DFT results

When a sheet of rhombohedral GeSe (space group R3m) (5 layers) is calculated with rev-vdW-DF2, the avg. NN distance rNN is 2.608 Å, the thickness t measured between outermost atomic centres is 16.16 Å and the avg. interlayer spacing is 3.695 Å.
We ran GGA-PBEsol on the (111) surface of cubic Ag3Zn (space group #221) (6.9 Å thin film) and found that its avg. NN distance rNN is 2.815 Å, its distance between the top and bottom atomic planes of the slab is 4.686 Å and its closest atom–atom distance is 2.803 Å.
When the (110) surface of Li2LuIn (space group Fm-3m) (9.6 Å film) is calculated with GGA-PBE, the avg. NN distance rNN is 2.909 Å, the distance between the top and bottom atomic planes of the slab is 9.032 Å and the closest atom–atom distance is 2.817 Å.
When the (010) surface of FeB-type TiSi (space group Pnma) (9.1 Å film) is calculated with GGA-PBEsol, the avg. NN distance rNN is 2.441 Å, the distance between the top and bottom atomic planes of the slab is 7.437 Å and the closest atom–atom distance is 2.367 Å.
We ran GGA-PBE on the (010) surface of TaNbAsP (space group Imm2) (5.1 Å film) and found that its avg. NN distance rNN is 2.506 Å, its distance between the top and bottom atomic planes of the slab is 3.596 Å and its closest atom–atom distance is 2.448 Å.
When the (010) surface of monoclinic GeSiO4 (space group #9) (13.3 Å thin film) is calculated with GGA-PBE, the avg. NN distance rNN is 1.633 Å, the distance between the top and bottom atomic planes of the slab is 12.45 Å and the closest atom–atom distance is 1.552 Å.
When the (100) surface of MgNi2P (space group Pnma) (16.0 Å film) is calculated with GGA-PBEsol, the avg. NN distance rNN is 2.308 Å, the distance between the top and bottom atomic planes of the slab is 15.34 Å and the closest atom–atom distance is 2.178 Å.
We ran LDA on the (111) surface of cubic Mg3Cd (space group #221) (7.5 Å thin film) and found that its avg. NN distance rNN is 3.056 Å, its distance between the top and bottom atomic planes of the slab is 5.233 Å and its closest atom–atom distance is 3.044 Å.
When the (11-20) surface of hexagonal Re3N (space group #187) (5.6 Å thin film) is calculated with GGA-PBEsol, the avg. NN distance rNN is 2.142 Å, the distance between the top and bottom atomic planes of the slab is 4.234 Å and the closest atom–atom distance is 1.973 Å.
We ran GGA-PBE on the (11-20) surface of trigonal MnNiSeTe (space group #156) (3.9 Å thin film) (remark: doubtful) and found that its avg. NN distance rNN is 2.464 Å, its distance between the top and bottom atomic planes of the slab is 2.779 Å and its closest atom–atom distance is 2.392 Å.
When a slab cut parallel to the (100) plane of Sc3In2N5 (~9 Å thick ({211} of the parent cubic lattice), outermost Sc replaced by Y) is calculated with GGA-PBEsol, the avg. NN distance rNN is 2.145 Å, the thickness t measured between outermost atomic centres is 8.212 Å and the first-neighbor distance from a substitutional site to the film's host atoms is 2.141 Å.
We ran GGA-PBEsol on the (001) surface of MnP-type palladium monosilicide (space group #62) (9.1 Å thin film) and found that its avg. NN distance rNN is 2.414 Å, its distance between the top and bottom atomic planes of the slab is 7.996 Å and its closest atom–atom distance is 2.393 Å.
When a two-dimensional crystal of monoclinic HZO (space group #12) (2-layer) is calculated with PBE+D3(BJ), the avg. NN distance rNN is 2.101 Å, the thickness t measured between outermost atomic centres is 6.622 Å and the avg. interlayer spacing is 4.680 Å.
We ran GGA-PBE on the (11-20) surface of InBNP (space group P3m1) (5.1 Å film) and found that its avg. NN distance rNN is 1.746 Å, its distance between the top and bottom atomic planes of the slab is 3.574 Å and its closest atom–atom distance is 1.388 Å.
We ran GGA-PBE on the (10-10) surface of rhombohedral TiVC2 (space group #166) (5.2 Å thin film) and found that its avg. NN distance rNN is 1.939 Å, its distance between the top and bottom atomic planes of the slab is 4.197 Å and its closest atom–atom distance is 1.848 Å.
We ran PBE+D3(BJ) on a two-dimensional crystal of monoclinic ZrSnS4 (space group #10) (3-layer) and found that its avg. NN distance rNN is 2.554 Å, its thickness t measured between outermost atomic centres is 14.53 Å and its avg. interlayer spacing is 5.787 Å.
We ran GGA-PBEsol on the (11-20) surface of hexagonal PtAs (space group #194) (5.8 Å thin film) and found that its avg. NN distance rNN is 2.503 Å, its distance between the top and bottom atomic planes of the slab is 3.914 Å and its closest atom–atom distance is 2.467 Å.
When the (110) surface of orthorhombic PdNiSi2 (space group #25) (4.6 Å thin film) is calculated with r²SCAN, the avg. NN distance rNN is 2.335 Å, the distance between the top and bottom atomic planes of the slab is 2.603 Å and the closest atom–atom distance is 2.263 Å.
When the (100) surface of tetragonal BaBiO2Br (space group #107) (8.1 Å thin film) is calculated with GGA-PBEsol, the avg. NN distance rNN is 2.445 Å, the distance between the top and bottom atomic planes of the slab is 6.860 Å and the closest atom–atom distance is 2.048 Å.
We ran GGA-PBEsol on the (010) surface of monoclinic Si2CGe (space group #8) (5.1 Å thin film) and found that its avg. NN distance rNN is 1.991 Å, its distance between the top and bottom atomic planes of the slab is 4.562 Å and its closest atom–atom distance is 1.789 Å.
We ran GGA-PBE on the (11-20) surface of rhombohedral Ga2PBi (space group #160) (4.2 Å thin film) and found that its avg. NN distance rNN is 2.435 Å, its distance between the top and bottom atomic planes of the slab is 3.172 Å and its closest atom–atom distance is 2.327 Å.
We ran GGA-PBEsol on a slab cut parallel to the (11-20) plane of MgZnO2 (~8 Å thick ({110} of the parent cubic lattice), outermost Zn replaced by Cu) and found that its avg. NN distance rNN is 1.907 Å, its thickness t measured between outermost atomic centres is 6.384 Å and its first-neighbor distance from a substitutional site to the film's host atoms is 1.828 Å.
When a two-dimensional crystal of rhombohedral bismuth telluride (space group #166) (1 ML) is calculated with PBE+D3(BJ), the avg. NN distance rNN is 3.093 Å, the thickness t measured between outermost atomic centres is 7.578 Å and the cell parameter a is 4.347 Å.
When the (110) surface of tetragonal Pb2TeS (space group #123) (6.3 Å thin film) is calculated with GGA-PBE, the avg. NN distance rNN is 2.867 Å, the distance between the top and bottom atomic planes of the slab is 3.635 Å and the closest atom–atom distance is 2.666 Å.
When the (110) surface of β-nickel monoaluminide (8.1 Å thin film) is calculated with GGA-PBEsol, the avg. NN distance rNN is 2.428 Å, the distance between the top and bottom atomic planes of the slab is 6.212 Å and the closest atom–atom distance is 2.381 Å.
When the (010) surface of monoclinic AuAlC2N4 (space group #12) (7.9 Å thin film) is calculated with GGA-PBE, the avg. NN distance rNN is 1.419 Å, the distance between the top and bottom atomic planes of the slab is 7.293 Å and the closest atom–atom distance is 1.179 Å.
We ran GGA-PBEsol on a slab cut parallel to the (100) plane of Mg5ZnO6 (roughly 13 Å in thickness, outermost Mg sites occupied by Cd) and found that its avg. NN distance rNN is 2.102 Å, its thickness t measured between outermost atomic centres is 12.76 Å and its first-neighbor distance from a substitutional site to the film's host atoms is 2.173 Å.
We ran GGA-PBEsol on the (11-20) surface of rhombohedral magnesium peroxide (space group #166) (4.8 Å thin film) and found that its avg. NN distance rNN is 1.652 Å, its distance between the top and bottom atomic planes of the slab is 3.076 Å and its closest atom–atom distance is 1.475 Å.
We ran GGA-PBEsol on the (100) surface of orthorhombic Sr2Pt2Cd (space group #71) (6.8 Å thin film) and found that its avg. NN distance rNN is 2.801 Å, its distance between the top and bottom atomic planes of the slab is 4.809 Å and its closest atom–atom distance is 2.568 Å.
We ran GGA-PBEsol on the (111) surface of cubic Au3Zn (space group #221) (11.6 Å thin film) and found that its avg. NN distance rNN is 2.820 Å, its distance between the top and bottom atomic planes of the slab is 9.293 Å and its closest atom–atom distance is 2.803 Å.
When the (0001) surface of rhombohedral AgCu3O2 (space group #166) (6.1 Å thin film) is calculated with GGA-PBE, the avg. NN distance rNN is 1.924 Å, the distance between the top and bottom atomic planes of the slab is 5.078 Å and the closest atom–atom distance is 1.823 Å.
When the (111) surface of cubic Al3Co (space group #221) (6.5 Å thin film) is calculated with LDA, the avg. NN distance rNN is 2.552 Å, the distance between the top and bottom atomic planes of the slab is 4.528 Å and the closest atom–atom distance is 2.478 Å.